Task: estimate the optB86b-vdW result for a parallel bilayer of SnS2 midway between AbC AbC and AbC BcA stacking (registry given bottom first, anions in caps) (remark: not checked against measurements; sensitive to the choice of valence shells).
Answer: relative stacking energy (AbC AbC taken as zero) 24.40 meV per unit cell and spacing of the atomic planes bounding the van der Waals gap 3.116 Å

Task: estimate the DFT (LDA) result for a parallel bilayer of HfSe2 on ZrSe2 in AbC CaB stacking (sites lettered from the bottom, anions in capitals, strained to a common lattice) (remark: not checked against measurements; rough, as the gap is nearly or fully closed).
Answer: relative stacking energy (AbC AbC taken as zero) 90.53 meV per unit cell, spacing of the atomic planes bounding the van der Waals gap 3.469 Å and out-of-plane potential difference (top minus bottom, in vacuum) 60.9 mV

Q: What does r2SCAN+rVV10 give for a parallel bilayer of HfS2 in AbC CaB stacking (registry given bottom first, anions in caps) (remark: not checked against measurements)?
A: The relative stacking energy (AbC AbC taken as zero) is 72.71 meV per unit cell and the spacing of the atomic planes bounding the van der Waals gap is 3.596 Å.